DFT results

r2SCAN meta-GGA gives an O atom (bonded to 4 In at 2.15 to 2.42 Å) in amorphous In2O3 (defect-free, quenched sample 4) (remark: such values missed their lab check; a learned potential made the glass) a ¹⁷O quadrupole coupling constant (C_Q) of -2.25 MHz and a quadrupole asymmetry parameter η of 0.28.
rev-vdW-DF2 predicts that Ru(EtCp)(dmpd) adsorbed on Ru(0001) precovered with 7.5 NH per nm² (1.59 nm² cell, dmpd: 2,4-dimethylpentadienyl) has a net charge of the adsorbed species by Bader analysis of -0.08 e, a ΔΦ (after minus before adsorption) of 0.24 eV and a highest harmonic vibrational frequency of the adsorbate of 3130 cm-1.
harmonic transition-state theory on rev-vdW-DF2 gives the reaction AlHBr2* → AlBr2* + H* on W(110) (remark: this method missed its lab check on barriers; a bond is so stretched that an adsorbate may be little more than its pieces) a log10(k_rev/s⁻¹) at 300 °C, per site at unit coverages of 8.1.
r²SCAN+rVV10 gives wurtzite Al0.75Sc0.25N doped with Si (6.25% of cation sites), charge-compensated by cation vacancies (2.08% of cation sites) ((0001) film at -1% biaxial strain, one quasi-random Al32Sc12Si3N48 cell, single domain) (remark: not checked against measurements) a stiffness matrix element C11 of 335 GPa, a stiffness matrix element C12 of 155 GPa, a stiffness matrix element C13 of 121 GPa, a stiffness matrix element C33 of 265 GPa and a stiffness matrix element C44 of 94 GPa.
optB88-vdW//rev-vdW-DF2 predicts that the CN adsorbate on a Ni/Si-terminated NiSi(010) slab (bulk axes b < a < c) (remark: the same calculation in rev-vdW-DF2 missed its lab check) has a ΔE_form with CH4, NH3 and H2 gases as the energy reference of 1.97 eV.
RPBE on r²SCAN geometries predicts that aluminum at the nitrogen position (AlN) in zirconium nitride (Fm-3m, No. 225) (rich limits set by the pure elements or spontaneous vacancies, ignoring other compounds) (remark: not checked against measurements) has a solution energy of Al under Zr-rich conditions, relative to bulk Al of 4.55 eV and a solution energy of Al under N-rich conditions, relative to bulk Al of 6.52 eV.
binary-encounter-Bethe (BEB) theory on Hartree-Fock orbitals with an ωB97M-V threshold predicts that gaseous GaH2(OtBu) (name: (tert-butoxo)dihydridogallium) (remark: not checked against measurements) has a peak value of the total electron ionisation cross-section Q_ion of 15.5 Å² and an electron energy E_max at peak ionization cross section of 79 eV.
LAK on r²SCAN geometries predicts that 3C-SiC (F-43m) with Sb on 6.25% of the C sites (3.0×10²¹ cm⁻³) (periodic array of neutral dopants, at the undoped r2SCAN lattice, no spin-orbit coupling) (remark: not checked against measurements) has a ratio of free-electron concentration to dopant concentration of 1.
RPBE//rev-vdW-DF2 gives the reaction Si(CH3)3* → Si(CH3)2* + CH3* on Al-terminated θ-CuAl2(001) (remark: not checked against measurements) a reaction energy with each species adsorbed separately of -0.05 eV.
r²SCAN-D4//ωB97X-D3(BJ) gives gaseous AlH2Br (name: bromodihydridoaluminium) (remark: this method's mean absolute error is over its lab check's limit) an ionization energy without geometry relaxation of 10.32 eV.
ωB97M-V/C-PCM//B3LYP-D4 predicts that the Ge-O bond-breaking step in wet etching of GeO2 (modeled by the GeCl(OH)2-OGeH3 cluster) by liquid water (3 further explicit waters, in pure water, associative path) (remark: this method missed its lab check) has an overall free-energy barrier ΔG‡ (25 °C, largest climb from the reactants or any earlier minimum) of 22.1 kJ/mol and a per-bond log10 TST rate (rate in s⁻¹) in water alone at T = 25 °C of 8.9.
harmonic transition-state theory on optB88-vdW//rev-vdW-DF2 predicts that the reaction SiH3SiHSiH3* → SiH3SiH* + SiH3* on Si-terminated CoSi2(111) (remark: the same calculation in rev-vdW-DF2 missed its lab check on barriers; a bond is so stretched that an adsorbate may be little more than its pieces; the saddle has no imaginary mode on a rigid slab) has a log₁₀ of the forward rate constant kf (s⁻¹) at 200 °C of 11.2, a log₁₀ of the forward rate constant kf (s⁻¹) at 300 °C of 11.5 and a log₁₀ of the forward rate constant kf (s⁻¹) at 400 °C of 11.6.
r²SCAN with semicore states gives an O atom (bonded to 3 In and 1 Zn at 2.04 to 2.23 Å) in non-crystalline In-Zn oxide of metal composition In:Zn = 1:1 (defect-free, quenched sample 3) (remark: such values missed their lab check; a learned potential made the glass) a ¹⁷O quadrupole coupling constant (C_Q) of 2.29 MHz.
HSE06 on r²SCAN geometries predicts that an In atom (neighbours O at 2.08, 2.11, 2.12, 2.19 and 2.27 Å; nearest metal Ga at 2.93 Å; 5.14 Å from the defect) at an O vacancy (charge +1; the missing O was bonded to 1 In, 2 Ga and 1 Zn; nearest metals Ga at 2.0 Å, In at 2.4 Å, Ga at 2.5 Å, Ga at 2.8 Å and Zn at 2.9 Å) in amorphous InGaZnO4 (a-InGaZnO4) (remark: a learned potential made the glass; it may ionize in a larger cell; this form is never the stable one in HSE06) has a s-projected atomic spin population (PAW sphere) of 0.004 electrons, a np↑ − np↓ within the atomic PAW sphere of 0.003 electrons and a local d spin magnetization in the PAW sphere of 0.001 electrons.
DLPNO-CCSD(T)/CBS//B3LYP-D4 plus ωB97M-V/SMD solvation gives aqueous-phase scission of the silicon–nitrogen bond in Si(OH)3-NHCH3 (a molecular model for SiCN) by the OH⁻ ion (3 further explicit waters, etchant at 1 mol/L, associative path) (remark: this method missed its lab check) a ΔGRC relative to isolated reactants (T = 25 °C) of -3.8 kJ/mol, a Gibbs free energy of the first transition state (Si-O bond formation and H transfer) relative to the separated reactants at 25 °C of 45.7 kJ/mol, a free energy of intermediate 1 (adduct) at 25 °C with respect to the separated reactants of 21.4 kJ/mol, a free energy of the hydrogen-transfer transition state TS2 with respect to the isolated reactants at 25 °C of 28.7 kJ/mol, a ΔG(separated reactants → adduct Int2) at 25 °C of 3.5 kJ/mol and an Int3 adduct free energy vs. free reactants (25 °C) of -14.7 kJ/mol.
r²SCAN+rVV10 gives the reaction HfCl4 → HfCl4* (between the inhibitors) at a full inhibitor layer of (dimethylamino)trimethylsilane (bound by SiMe3(NMe2) → SiC5H14N* + ½ H2; 2.0 per nm²) on bare Mo(110) (1.54 nm² cell) (remark: not checked against measurements; the inhibitors move aside, over an unknown barrier) a reaction energy to the adsorbed products, relative to the separated reactants of -1.84 eV.